DFT results

bare wurtzite ZnO(10-10), ordered monolayer of the carboxylic acid C7H6O2 (R-COOH → RCOO* + H*, R = phenyl, H* on a surface anion) | rev-vdW-DF2 (remark: this kind of calculation missed its lab check) | surface density that minimises the energy per adsorbed molecule (2.39, 2.98 and 3.98 compared) 2.98 molecules/nm²
bare rutile GeO2(110), ordered monolayer of the amine C10H6F17N (R-NH2 → RNH2*, R = 1H,1H,2H,2H-perfluorodecyl) | optB88-vdW on rev-vdW-DF2 geometries (remark: this kind of calculation missed its lab check; sensitive to the slab's thickness) | surface density that minimises the energy per adsorbed molecule (2.24, 2.8 and 3.74 compared) 2.80 molecules/nm²
bare Ta(110) surface, ordered monolayer of the thiol C18H38S (R-SH → RS* + ½ H2, R = octadecyl) | rev-vdW-DF2 (remark: this kind of calculation missed its lab check) | surface density that minimises the energy per adsorbed molecule (3.72, 4.35 and 5.21 compared) 3.72 molecules/nm²
pristine RuAl(110), ordered monolayer of the thiol C6HF5S (R-SH → RS* + ½ H2, R = pentafluorophenyl) | rev-vdW-DF2 (remark: this kind of calculation missed its lab check; r2SCAN+rVV10's magnetism here may be an artefact; at one density or more, a packing with broken molecules is lower, so the layer may not last) | surface density that minimises the energy per adsorbed molecule (2.66, 3.19 and 3.99 compared) 2.66 molecules/nm²